{"compound": "Sr2ZnAsN", "space_group": "P21/m", "system": "(10-1) surface, ending in As over Sr", "method": "DFT-r2SCAN", "surface energy γ [J m-2]": 0.78}
{"compound": "β-Ga2O3", "space_group": "C2/m", "system": "Hf on Ga's site next to interstitial O", "method": "DFT-HSE06", "total spin moment for q = +2 [Bohr magnetons]": 1, "total spin moment for q = +1 [Bohr magnetons]": 0, "total spin moment for q = -1 [Bohr magnetons]": 0}
{"compound": "monoclinic HfO2", "space_group": "P21/c", "system": "Sr on Hf's site next to a vacancy of O", "method": "DFT-HSE06", "remark": "the host may rearrange around Sr_Hf–v_O(+2); a lower state of Sr_Hf–v_O(+2) may be missing; the host may rearrange around Sr_Hf(0)", "binding energy (positive means attraction) for Sr_Hf^0 + V_O^2+ → (Sr_Hf-V_O)^2+ [eV]": 1.09}
{"compound": "WO(P2O7)", "space_group": "C2/m", "system": "F-for-O substitution, 4i site at (0.01, 0, 0.76)", "method": "DFT-HSE06", "remark": "further charges may be stable", "trap level Et − Ev (+/0) [eV]": 2.68, "trap depth Ec − Et (+/0) [eV]": 0.91}
{"compound": "BaMoO3(SeO3)", "space_group": "P21/c", "system": "(010) slab, a half-occupied layer of O termination above O, Mo, a half-occupied layer of O and Se", "method": "DFT-r2SCAN", "change in distance of the outermost O atoms from the slab midplane on relaxation [Å]": 0.05}
{"compound": "MnH2CPO6", "space_group": "C2/m", "system": "neutral vacancy on the H sublattice, H-rich conditions", "method": "r²SCAN+U", "ΔEf [eV]": 2.27}
{"compound": "ordered Mg0.25Hg0.5Cd0.25Se", "space_group": "I-42m", "system": "(001) slab, a half-occupied layer of Hg termination above 2 Se, from the bulk band edges", "method": "r²SCAN+rVV10", "ionisation energy [eV]": 5.78}
{"compound": "Ba6Ag2N", "space_group": "P21/c", "system": "(001) slab, Ba termination above 2 Ag", "method": "DFT-r2SCAN", "workfunction [eV]": 2.33}
{"compound": "Ho2Pd2In", "space_group": "P4/mbm", "system": "(110) slab, a half-occupied layer of Ho termination above 2 In", "method": "DFT-r2SCAN", "workfunction [eV]": 3.85}
{"compound": "zinc-blende BAs", "space_group": "F-43m", "system": "migration of the Be interstitial, q=+2", "method": "DFT-HSE06", "3D migration barrier [eV]": 1.28}
{"compound": "GeSb2Te4", "space_group": "R3m", "system": "F on Te's site, site 3a at 0 0 0.11", "method": "r²SCAN+rVV10 with HSE06 band edges", "trap level Et − Ev (0/−) [eV]": 0.00, "trap depth Ec − Et (0/−) [eV]": 0.40}
{"compound": "U2Pt2In", "space_group": "P4/mbm", "system": "(110) slab, a half-occupied layer of In termination above U", "method": "DFT-r2SCAN", "surface energy γ [J m-2]": 1.50}